DFT results

non-crystalline SiO₂ with 4.1 surface OH groups per square nanometer, reaction O-H* + SiH(NMe2)3 → O-SiH(NMe2)2* + HNMe2 (SiH(NMe2)3 = tris(dimethylamino)silane), simulation cell cross-section 1.45 nm²
functional: ωB97M-V//r2SCAN+rVV10
remark: r2SCAN+rVV10 missed its lab check on barriers; one patch of a glass that a learned potential made; the slab has a lower form
Ea from the adsorbed state: 0.56 eV
ΔE‡ relative to the separated reactants: -0.67 eV

otherwise Br-covered Si(001)-2×1, reaction SiHCl3(g) → SiHCl2* + Cl* (dissociative adsorption) at the two atoms of one dimer (bare Si and bare Si), 2.36 nm² cell
functional: HSE06-D3(BJ)//r2SCAN+rVV10 with a ωB97M-V cluster correction
remark: r2SCAN+rVV10 missed its lab check on barriers
activation barrier from the adsorbed state: 0.42 eV
ΔETS with reactants at infinite separation as reference: -0.35 eV
energy barrier of the reverse step: 1.74 eV
overall energy barrier (largest rise from any state to a later one): 0.42 eV

Si₀.₅Ge₀.₅(100)-(2×1) with the dangling bond of each dimer atom saturated by one Cl, reaction Cl* + GeH4 → H* + GeH3Cl, simulation cell cross-section 1.22 nm²
functional: rev-vdW-DF2//r2SCAN+rVV10
remark: r2SCAN+rVV10 missed its lab check on barriers; one random arrangement of the alloy
Ea from the adsorbed state: 1.28 eV
ΔE‡ relative to the separated reactants: 1.14 eV

β-Si₃N₄(0001) surface with 6.0 NH₂/nm² and 6.0 NH/nm², reaction N-Si(SiCl3)Cl2* + NH3 → N-Si(SiCl3)Cl(NH2)* + HCl (co-reactant's ligand exchange; following N-H* + Si2Cl6 → N-Si(SiCl3)Cl2* + HCl; the grafted Si is bonded to one NH of the surface; SiCl3 = trichlorosilyl), periodic surface cell, 1.50 nm²
functional: HSE06-D3(BJ)//r2SCAN+rVV10
remark: r2SCAN+rVV10 missed its lab check on barriers; the saddle may be that of another motion
activation barrier from the adsorbed state: 0.65 eV
ΔETS with reactants at infinite separation as reference: 0.11 eV
reverse reaction barrier measured from an intermediate: 0.41 eV
effective energy barrier including the desorption step (largest climb from any state to any later state): 0.96 eV